Calculated properties

| Crystal | Space group | System | Method | Remark | Result |
|---|---|---|---|---|---|
| hydroxylated α-Al2O3(0001), with 15.3 bridging OH per nm² | - | surface O atom (bonded to H and Al, and to Al of the adsorbate; donating 2 H bonds to O; 0.2 Å above the adsorbate-free surface's top heavy atom) beside the adsorbed product of the step O-H* + AlEt3 → O-AlEt2* + C2H6, coverage 0.73 per nm² | r2SCAN on r2SCAN+rVV10 geometries | the product may have lower forms | ground-state Bader charge of O -1.56 e; final-state Bader charge of O, including the core-hole charge -0.95 e |
| cubic HfN | Fm-3m | zinc substituting for hafnium (Zn_Hf) | DFT (r2SCAN) | - | Bader charge on Zn 1.18 e; Zn site moment, m(Zn) 0.0 μB; relaxation volume -1.8 Å3; shortest Zn-N interatomic distance 2.25 Å |
| β-Ga2O3 | - | iridium substituting for gallium (Ir_Ga), 4i Wyckoff site, 6 O neighbours, mean distance 2.00 Å | r2SCAN with HSE06 band edges | a further charge may be stable | max. stable charge state q 2 e; minimum stable charge state 0.00 e |
| rhodplumsite (Rh3Pb2S2) | - | - | DFT (r2SCAN) | - | lattice parameter a (hexagonal setting) 5.753 Å; lattice parameter c (hexagonal setting) 13.936 Å |
| cubic Mo | Im-3m | Mo vacancy at the ⟨100⟩ edge dislocation, Burgers vector b = ⟨100⟩, ξ = ⟨011⟩, glide on (011), linear defect density of 1 per 8.9 Å | RPBE on PBEsol geometries | the same calculation in r2SCAN missed its lab check in other metals | defect–dislocation interaction energy, with attraction counted as positive 2.30 eV |
| a-InGaZnO (In:Ga:Zn = 1:2:1) | - | O atom (bonded to 2 Ga and 1 Zn; 3.23 Å from the defect) at interstitial H (charge +1; as a hydroxyl; nearest metals In at 2.7 Å, Ga at 2.9 Å, In at 2.9 Å, Ga at 3.2 Å and Ga at 3.3 Å) | LAK on r2SCAN geometries | such values missed their lab check; a learned potential made the glass; includes a lasting rearrangement of the glass | ¹⁷O NMR quadrupolar coupling parameter C_Q 5.43 MHz |
| gaseous TiCl3I | - | name: trichloroiodotitanium | CCSD(T)//ωB97X-D3(BJ) | not checked against measurements; a large triples correction | EA (adiabatic) 2.80 eV |
| gas-phase silylation reaction IrCl(CO)3 + SiH4 → Ir(SiH3)(CO)3 + HCl | - | - | transition-state theory with Eckart tunneling on r2SCAN-D4//ωB97X-D3(BJ) | not checked against measurements | log10 of the high-pressure-limit rate constant (cm³ molecule⁻¹ s⁻¹) at 100 °C -20.3; log10 of the high-pressure-limit rate constant (cm³ molecule⁻¹ s⁻¹) at 200 °C -18.8; log10 of the high-pressure-limit rate constant (cm³ molecule⁻¹ s⁻¹) at 300 °C -17.7; log10 of the high-pressure-limit rate constant (cm³ molecule⁻¹ s⁻¹) at 400 °C -17.0 |
| O vacancy near the amorphous Al2O3/amorphous In3GaZn2O8 interface | - | layer: amorphous In3GaZn2O8, distance from interface 1: 0.1 Å, bonded atoms: 1 Al + 1 Ga + 1 In | hybrid DFT (HSE06) | one site in one model | total spin moment in charge state +2 0.00 μB; shortest Al-In distance across the vacancy in charge state +2 3.11 Å |
| N-doped amorphous In-Ga-O (one N_O, In:Ga = 1:1) | - | at an O site originally bonded to Ga at 1.82 Å, In at 2.03 Å, Ga at 2.11 Å | HSE06 (relaxed in HSE06) | a learned potential made the glass; not checked against measurements, and a related check on crystals missed; one site in one model; includes a lasting rearrangement of the glass | effective Hubbard correlation energy U of the defect -0.52 eV |
| gas-phase dissociative ionization e⁻ + HMe-amd → CH3NHC(CH3)NCH2⁺ + H + 2 e⁻ | - | parent molecule: N,N'-dimethylacetamidine | B2GP-PLYP-D3(BJ)//ωB97X-D3(BJ) | this method's mean absolute error is over its lab check's limit | thermochemical threshold Eth(0 K) 9.20 eV |
| cubic CoAl | Pm-3m | freestanding 0.4-nm-thick (110)-oriented thin film, 2 monolayers, 300 K, transport along [001] | DFT (PBEsol) | not checked against measurements; functionals differ widely on its moments | Sharvin conductance per width GSh/W at a Fermi-level offset of -0.2 eV 8.36 G₀/nm; Sharvin conductance per width GSh/W at a Fermi-level offset of -0.1 eV 8.24 G₀/nm; Sharvin conductance per width GSh/W at a Fermi-level offset of +0.1 eV 8.06 G₀/nm; Sharvin conductance per width GSh/W at a Fermi-level offset of +0.2 eV 7.52 G₀/nm |
| SiO2(0001) (α-quartz, 9.7 geminal silanols/nm²) | - | C atom (in C12H33HfN4; bonded to 3 H and N; 1.6 Å above the adsorbate-free surface's top heavy atom; one of 2 alike) of reacted Hf(NEtMe)4 (turned into C12H33HfN4 (with H from the slab, on O)), θ = 0.70 nm⁻² | HSE06 ΔSCF on r2SCAN+rVV10 geometries | not checked against measurements; other products may be lower | XPS chemical shift of C 1s referenced to C bonded to 3 H and one N in TEMAHf vapor -0.59 eV |
| amorphous In2O3 (a-In2O3) | - | O atom (bonded to 4 In at 2.10 to 2.32 Å) (the lower in coupling of 2 such), quenched, defect-free, sample ID 3 | DFT (r2SCAN) | such values missed their lab check; a learned potential made the glass | ¹⁷O NMR quadrupolar coupling parameter C_Q -2.50 MHz; asymmetry ηQ of the quadrupole coupling tensor 0.36 |
| amorphous InGaZnO4 (a-InGaZnO4) | - | In atom (bonded to 5 O; 3.85 Å from the defect) at interstitial H (charge +1; as a hydroxyl; nearest metals Zn at 2.5 Å, In at 2.6 Å, Ga at 3.0 Å, In at 3.0 Å and In at 3.2 Å) | DFT (r2SCAN) | such values missed their lab check, which had only other elements; a learned potential made the glass; includes a lasting rearrangement of the glass; the sign means little, as η is near 1 | ¹¹⁵In NQCC (C_Q) 193 MHz; asymmetry ηQ of the quadrupole coupling tensor 0.93 |
| the aqueous cleavage of the Ge-Sn bond of GeH3-SnH3 (a cluster model of GeSn) by OH⁻ | - | 3 further explicit waters, etchant at 1 mol/L, direct path with no adduct | B3LYP-D4/C-PCM | this method missed its lab check | Gibbs energy change at 25 °C on going from the structure at the foot of the ωB97M-V barrier to the one at its top 105.2 kJ/mol |